r²SCAN+rVV10 run on hydroxylated m-HfO2(-111) with 2.3 terminal and 2.3 bridging OH groups per nm², band of the rock of CH2 bonded to C and Si (mixed with the rock of CH2 bonded to two C; the lower in wavenumber of 2 such; one mode per cell) at the reacting site after the step O-H* + Si(nPr)Cl3 → O-Si(nPr)Cl2* + HCl, simulation cell of 1.3 nm² (remark: such values missed their lab check in r2SCAN+rVV10; the product may have lower forms) finished: vibrational frequency in the harmonic approximation = 713 1/cm
PBEsol run on hydroxylated α-cristobalite SiO2(101) (single silanols, 4.9 OH/nm²), band of the bend of CH bonded to two O (mixed with the antisymmetric O-C stretch of CH bonded to two O; the higher in wavenumber of 2 such; one mode per cell) at the reacting site after the step O-Ru(C5H5)* + HCOOH → O-Ru(O2CH)* + CpH (earlier: RuCp2 binds at O-H and loses Cp as CpH), simulation cell of 1.6 nm² (remark: such values missed their lab check in r2SCAN+rVV10; the product may have lower forms) finished: vibrational frequency in the harmonic approximation = 1236 1/cm
PBEsol run on Si(111), with one Cl on each top Si atom, band of the Si-Cl stretch of Cl bonded to Si (one mode per cell), 1.2 nm² cell finished: vibrational frequency in the harmonic approximation = 572 1/cm
r2SCAN run on cubic magnesium oxide (MgO) [#225], vacancy–B defect pair (V_O–B_Mg), charge +1, Cs symmetry, local vibrational mode: the highest of 2, an asymmetric O-B-O stretch (remark: its lab check passed, but had no case like this) finished: vibrational frequency in the harmonic approximation = 1001 1/cm, harmonic vibrational frequency with the defect's ¹¹B replaced by ¹⁰B = 1034 1/cm